Computed values

## ferroelectric orthorhombic hafnium(IV) oxide, Mg_Hf, N↑ − N↓ equivalent to 1 μB at q = +1 and 0 μB at q = 0, higher-lying local minimum at q = 0
HISS results
remark: the same atoms are lower as another defect; such values missed their lab check
vertical emission energy for radiative electron capture at charge state +1: 3.92 eV
vertical excitation energy from the VBM to the defect level, initial charge state +1: 3.05 eV